Compound; Space group; Case; Functional; Remark; Result
tetragonal P42/nmc HfO2 with Dy substituting 12.5% of the cation sites and charge-compensating vacancies on 3.12% of the O sites; -; stress-free, one quasi-random Hf28Dy4O62 cell; r2SCAN+rVV10; "this method missed its lab check; the tetragonal cell is distorted, and is tetragonal only on average; the cell is held, and may deform if free"; "mean strain-clamped static permittivity, electronic plus ionic 32.5; lowest eigenvalue of the clamped static dielectric tensor 28.9; median principal value of the static relative permittivity tensor, constant strain 30.3; largest principal static dielectric constant at fixed strain 38.4"
MoOCl4* + H* → MoOCl3* + HCl* on the Mo/N-terminated β-Mo2N(001) surface; -; -; RPBE//rev-vdW-DF2; this method puts whole depositions too far uphill; reaction energy for separately adsorbed reactants and products 1.03 eV
reaction of the HF2⁻ anion with Si(CH3)3–NHSiH3 (model compound for SiCN) that cleaves the Si–N linkage in water; -; 3 further explicit waters, etchant at 1 mol/L, associative path; LC-ωPBE-D3(BJ)/SMD//B3LYP-D4; "this method missed its lab check; in ωB97M-V/SMD it lies below a neighboring minimum, so is no barrier from that side"; ΔG of TS2 vs. separated reactants (Si–N cleavage, 25 °C) 51.8 kJ mol⁻¹
loss of one Br atom from adsorbed AlBr2 to the surface, forming AlBr* and Br*, on Al-terminated Al3Ti(110); -; -; r2SCAN+rVV10//rev-vdW-DF2; the same calculation in rev-vdW-DF2 missed its lab check; energy barrier for the surface reaction from the adsorbed initial state 0.35 eV
amorphous InGaZnO4 with 6.9 OH per nm²; -; etch step *Zn + *OH + HI(g) → *Zn-I + H2O(g) (HI turning OH into H2O, with its I going to Zn), 1.16 nm² cell; ωB97M-V//r2SCAN+rVV10; "not checked against measurements; one patch of a glass that a learned potential made; the surface is metastable, as it has a lower form"; "adsorption energy before reaction (negative if bound) -0.42 eV; ΔE_rxn (separated reactants → separated products) -1.04 eV; energy of the adsorbed product state with respect to the separated reactants -1.29 eV; E_des of the gaseous product 0.24 eV"
adlayer of atomic Cl on Ni-terminated δ-Ni2Si(100) (axes b < a < c); -; 1.05 nm² cell; rev-vdW-DF2; "not checked against measurements; the surface itself rearranges; a forced packing, past saturation"; mean energy of formation per adsorbate from Cl2(g) at 13.4 per nm² -0.96 eV
alpha-quartz silicon dioxide; P3221; N_O–S_O complex, charge 0, C1 symmetry, atom: the defect's N, with 2 Si as neighbours; RPBE at r2SCAN's lattice; -; Einstein wavenumber ν̃_E in the stiffest direction with the remaining atoms held fixed 993 cm^-1
Lu3Pt4; R-3; r2SCAN structure; HSE06 + Boltzmann transport with a constant relaxation time; "the same calculation in r2SCAN missed its lab check on Hall coefficients for a constant mean free path; the mean Hall coefficient's sign depends on the scattering that is assumed"; "normal Hall coefficient at 295 K (low field along a, negative for n-type conduction) -0.740 ×10⁻¹⁰ m³/C; 295 K low-field ordinary Hall coefficient (B along c, electrons negative, holes positive) -2.26 ×10⁻¹⁰ m³/C; orientationally averaged weak-field ordinary Hall coefficient at 295 K -1.25 ×10⁻¹⁰ m³/C"
gas-phase reaction S(OEt)2 → S(OH)(OEt) + C2H4; -; -; ωB97M-V//PBE0-D3(BJ); not checked against measurements; "reaction enthalpy ΔH_r at T = 298 K 70.6 kJ mol⁻¹; reaction Gibbs free energy at 298 K and 1 bar 22 kJ mol⁻¹; reaction Gibbs free energy at 500 K and 1 bar -13 kJ mol⁻¹; reaction Gibbs free energy at 700 K and 1 bar -48 kJ mol⁻¹"
unsupported w-AlN(10-10) film (P6_3mc, 6 cation layers); -; 2×1 cell, with 1 H2O taken up on each face per 31 Å² cell; r2SCAN+rVV10; "the same calculation in HSE06 missed its lab check; sensitive to the arrangement of H; the k-mesh can miss a band edge"; mean bulk-based ionization potential (IP) of the top and bottom surfaces 4.75 eV
bare Pnma-NiSi(010) (shortest cell edge along b); -; "C atom (bonded to 2 H, C and Ga; one of 2 alike) of intact adsorbed GaEt3, coverage 0.89 per nm²"; r2SCAN+rVV10; "the thin slab distorts; the surface is metastable, as it has a lower form; partly dissociated, with a bond stretched by over 18%; at best metastable, as a reacted form is lower"; "shortest C–H bond length 1.09 Å; largest bonded C–H distance 1.10 Å; bonded C–C distance 1.52 Å; interatomic distance between bonded C and Ga atoms 1.99 Å; height z (z = 0 at the top heavy atom of the adsorbate-free surface) 3.4 Å"
a-InZnO (In:Zn = 1:1); -; O atom (bonded to 1 In and 2 Zn at 1.86 to 2.02 Å), defect-free, quenched sample 1; LAK on r2SCAN geometries; "such values missed their lab check; a learned potential made the glass"; ¹⁷O QCC (C_Q) 3.65 MHz
NiAl; Pm-3m; Si on Ni's site, rich limits set by the pure elements or spontaneous vacancies, ignoring other compounds; optB86b-vdW on r2SCAN geometries; not checked against measurements; "Si impurity formation energy in the Ni-rich limit, referenced to bulk Si 2.09 eV; Si impurity formation energy in the Al-rich limit, referenced to bulk Si 1.02 eV"
a-Ta2O5; -; reaction Ta-O + H2O → Ta-OH + H-O of one molecule with one Ta-O bond, at one 1.85 Å bond picked for a low transition state, with the attacked Ta bonded to 5 O, and the leaving O to 2 Ta at an angle of 134° to the bond; rev-vdW-DF2 on r2SCAN+rVV10 geometries; "the same calculation in r2SCAN+rVV10 missed its lab check on reaction energies; a learned potential made the glass; other bonds change too; the search is unsure in glasses with a metal; the attacked bond doesn't fully break"; reaction energy ΔE referenced to the isolated molecule and the bare glass, negative if favorable -0.71 eV
gas-phase dissociative ionization e⁻ + HfCpBr3 → HfCpBr2 + Br⁺ + 2 e⁻; -; -; ωB97M-V//ωB97X-D3(BJ); not checked against measurements; thermochemical threshold E_th(0 K) 15.98 eV
amorphous HfO2 with 6.7 OH per nm²; -; reaction O-H* + Ru(EtCp)(dmpd) → O-Ru(EtCp)* + Hdmpd (Ru(EtCp)(dmpd) = (2,4-dimethylpentadienyl)(ethylcyclopentadienyl)ruthenium), 1.19 nm² cell, gas at 10 Pa; transition-state theory on HSE06-D3(BJ)//r2SCAN+rVV10; "r2SCAN+rVV10 missed its lab check on sticking probabilities; one patch of a glass that a learned potential made"; "Arrhenius E_a of the reaction from the adsorbed state at 250 °C 1.54 eV; log10(k/s⁻¹) from the adsorbed state at 250 °C -2.9; log10(k_rev/s⁻¹) at 250 °C 7.7; log10 γ (γ = reaction probability per collision) at 250 °C -6.4"